{"formula": "interstitial H near the interface of Si3N4 on Si(111)", "case": "4.1 Å into the Si from interface 2, bonded to 2 Si at charge +1, bonded to 1 Si at charge -1", "xc": "HSE06 hybrid DFT", "remark": "one site in one model; its depth differs with its charge; this method missed its lab check; includes rebonding", "E − Ev of Si for the vertical -1 → 0 transition [eV]": 0.36, "energy gained by relaxing the defect in charge state 0 from the geometry of charge state -1 [eV]": 0.60, "configuration coordinate displacement ΔQ for the 0/-1 transition [amu^½ Å]": 5.2}